Computed values

We ran rev-vdW-DF2//r2SCAN+rVV10 on the etch step (*O)3SiCl + Cl2(g) → (*O)2SiCl2 + *OCl (Cl2 breaking the Si-O back bond) on (101)-oriented SiO$_2$ in the alpha-cristobalite phase with 4.9 surface Cl atoms per nm² (1.63 nm² cell) (remark: r2SCAN+rVV10 missed its lab check on barriers; a lower path may exist) and found that its E$_{act}$ (adsorbed reactants → TS) is 2.76 eV, its barrier height relative to the separated reactants is 2.51 eV, its reverse activation energy is 0.47 eV and its overall forward barrier (maximum energy rise between any two states in reaction order) is 2.76 eV.

When gaseous AlMe2(OAc) (name: (acetato)dimethylaluminium) is calculated with binary-encounter-Bethe (BEB) theory on G0W0 levels//ωB97X-D3(BJ) (remark: not checked against measurements), the total electron impact ionisation cross-section at 100 eV is 16.5 Å², the total electron impact ionisation cross-section at 200 eV is 13.3 Å², the total electron impact ionisation cross-section at 500 eV is 7.85 Å² and the total electron impact ionisation cross-section at 1000 eV is 4.78 Å².

When a wurtzite AlN (0001) slab model (space group P63mc, 7 cation layers, no substrate) (2×2 cell, with 3 × (OH⁻ added on the positive face and H⁺ added on the negative face), doped with 1 Lu for Al per 33 Å² cell, dopants in the outermost cation layer at the polarization's negative face) is calculated with r2SCAN on r2SCAN+rVV10 geometries (remark: not checked against measurements; sensitive to the arrangement of H), the doping-induced shift of the vacuum level at the positive polar face relative to that at the negative polar face is -0.32 eV.

We ran RPBE on W on Si's site paired with one Si vacancy in WSi2 (I4/mmm) (remark: the same calculation in r2SCAN missed its lab check on diffusion in compounds; uses lower magnetic states in which it wasn't relaxed; may not be converged with the cell's size) and found that its activation energy for diffusion in the basal plane (formation + migration), stoichiometric crystal at 300 °C is 5.92 eV.

When an In atom (neighbours O at 2.01, 2.07, 2.11 and 2.44 Å; H at 1.82 Å; nearest metal Zn at 2.97 Å; 1.82 Å from the defect) at an O vacancy holding one H (charge 0; as H on metal; the missing O was bonded to 3 In; nearest metals In at 2.1 Å, In at 2.2 Å, In at 2.8 Å, In at 2.9 Å and In at 3.5 Å) in amorphous In-Zn oxide (In:Zn = 2:1) is calculated with LAK on r2SCAN geometries (remark: a learned potential made the glass; the structure isn't a minimum in HSE06; this form is never the stable one in HSE06), the local s spin magnetization inside the PAW sphere is 0.002 electrons, the p-orbital spin population in the atom's PAW sphere is 0.003 electrons and the d contribution to the atomic spin moment inside the PAW sphere is 0.001 electrons.

When Mg-doped Si (Fd-3m, 7.7×10²⁰ cm⁻³, 1.56 at.% substitutional Mg) (periodic array of neutral dopants, at the undoped r2SCAN lattice, no spin-orbit coupling) is calculated with LAK on r2SCAN geometries (remark: not checked against measurements; its carriers are neither clearly free nor bound; the valence band edge is ill-defined), the calculated centre of gravity of the majority-spin impurity band in the band gap above the top of the valence band is 0.05 eV, the calculated energy of the in-gap impurity band bottom in the majority-spin channel with respect to the valence band edge is -0.09 eV, the calculated height of the majority-spin in-gap dopant band top above the VB edge is 0.24 eV, the occupancy of the majority-spin in-gap impurity band is 99 %, the weight of the majority-spin in-gap impurity states on the Mg site is 4 % and the fraction of the majority-spin in-gap impurity band localized on the nearest neighbors of Mg is 28 %.

When a Ga atom (bonded to 6 O; 3.74 Å from the defect) at an O vacancy holding two H (charge +2; as one H on metal and a hydroxyl; the missing O was bonded to 2 In and 2 Ga; nearest metals Ga at 1.9 Å, In at 2.2 Å, In at 2.3 Å, Ga at 3.3 Å and Ga at 3.5 Å) in amorphous In-Ga mixed oxide with a molar In-to-Ga ratio of 2:1 is calculated with DFT (r2SCAN) (remark: not checked against measurements; a learned potential made the glass; without the cell's charged background, about 0.2 eV higher per unit of positive charge; with the core hole its sign may differ), the Ga 1s binding energy shift without final-state effects, relative to the Ga average in the defect-free film is 0.12 eV and the Ga 1s BE shift (initial state only, same atom, defective minus pristine) is 0.01 eV.

When gaseous TiCp(OH)2Cl is calculated with ωB97X-D3(BJ), the μ is 3.79 D.

We ran r2SCAN on HSE06 geometries on a C atom occupying an O lattice site paired with a W atom occupying a Hf lattice site (CO–WHf) in baddeleyite-type HfO$_2$ (charge -1, spin 1/2, on the O site with 4 Hf at a mean 2.20 Å, about C1 symmetry, nucleus: Hf with 6 O at 2.06 to 2.24 Å and 1 C at 2.29 Å, 3.53 Å from the atom with the most spin) and found that its spin density integrated over the atom's Voronoi cell is -0.006 electrons.

We ran ωB97M-V/SMD//B3LYP-D4 with no outer waters on the Sn(C$_2$H$_4$NO$_2$)(OH)$_5$²⁻ ion in water solution (octahedral, singlet, ligand bound by 1 amine N; ligand, in any protonation state: glycinate) and found that its IAO net charge q(Sn) is 1.90 e, its total IAO charge on the glycinate ligand is -0.72 e, its average IAO charge per hydroxide ligand is -0.64 e and its maximum hydrogen IAO charge is 0.376 e.

When a Ca atom occupying a Si lattice site (CaSi) in RuSi (Pm$\bar{3}$m, #221) is calculated with DFT (r2SCAN) (remark: not checked against measurements; may not be converged with the cell's size), the heat of solution of calcium (references: bulk Ca and bulk Si) is 1.18 eV.

We ran harmonic transition-state theory on optB88-vdW//rev-vdW-DF2 on the surface reaction of acac ligands with adsorbed H$_2$O to adsorbed Hacac and OH on Ir(100) (Hacac: acetylacetone (enol), acac: acetylacetonate) (remark: the same calculation in rev-vdW-DF2 missed its lab check on barriers) and found that its log10 of the forward reaction rate per site in s⁻¹ at unit coverages and 200 °C is 5.9, its log10 of the forward reaction rate per site in s⁻¹ at unit coverages and 300 °C is 6.8, its log10 of the forward reaction rate per site in s⁻¹ at unit coverages and 400 °C is 7.4 and its log10 of the backward rate constant in site⁻¹ s⁻¹ at 300 °C and unit coverages is 6.2.